DFT-r2SCAN predicts that an In atom (with a share of the trapped electrons; neighbours O at 2.09, 2.13, 2.17 and 2.32 Å; nearest metal Ga at 2.59 Å; 1.65 Å from the defect) at an O vacancy (charge 0; the missing O was bonded to 3 In and 1 Ga; nearest metals In at 1.7 Å, Ga at 2.1 Å, In at 2.3 Å, In at 2.4 Å and Ga at 3.0 Å) in amorphous indium gallium oxide with an atomic In:Ga ratio of 1:2 (remark: such values missed their lab check, which had only other elements; a learned potential made the glass) has a quadrupole coupling C_Q of ¹¹⁵In of -242 MHz and a field-gradient asymmetry η of 0.42.

DFT-r2SCAN gives cleavage along the (100) plane of PbSe [#225] (both surfaces Pb–Se terminated, initial interplanar distance 3.09 Å at the cleavage plane) a rigid separation energy (at a rigid opening of 0.15 Å) of 0.025 J/m², a rigid separation energy (at a rigid opening of 0.3 Å) of 0.078 J/m², a rigid separation energy (at a rigid opening of 0.45 Å) of 0.143 J/m², a rigid separation energy (at a rigid opening of 0.6 Å) of 0.209 J/m², a rigid separation energy (at a rigid opening of 0.8 Å) of 0.290 J/m² and a rigid separation energy (at a rigid opening of 1.05 Å) of 0.374 J/m².

LC-ωPBE-D3(BJ)/SMD//B3LYP-D4 gives the aqueous cleavage of the Si-Ge bond of Si(GeH3)2(OH)-GeH3 (a cluster model of SiGe) by water (helped by H3PO4) (3 further explicit waters, etchant at 1 mol/L, direct path with no adduct) (remark: this method missed its lab check; ωB97M-V's barriers for Ge and SiGe are far above those from measured etch rates) a Gibbs energy barrier at 25 °C (largest rise from the reactants or any minimum reached first) of 111.1 kJ/mol and a log10 of the Eyring rate per bond in s⁻¹ (25 °C, 1 mol/L of etchant) of -6.7.

LAK ΔSCF on r2SCAN geometries gives an In atom (neighbours O at 2.12, 2.19, 2.21, 2.22 and 2.41 Å; H at 1.85 Å; nearest metal In at 3.03 Å; 1.85 Å from the defect) at an O vacancy holding one H (charge -1; as H on metal; the missing O was bonded to 3 In and 1 Ga; nearest metals In at 2.1 Å, In at 2.2 Å, Ga at 2.5 Å, In at 2.7 Å and In at 3.6 Å) in amorphous indium gallium oxide with an atomic In:Ga ratio of 3:1 (remark: not checked against measurements; a learned potential made the glass; it may ionize in a larger cell; metals trap two of the electrons, and in HSE06 such forms are almost never as stable as charge +1; without the cell's charged background, about 0.2 eV higher per unit of positive charge) a core-level In 3d binding-energy shift (relative to its element's mean in the defect-free film) of 0.26 eV.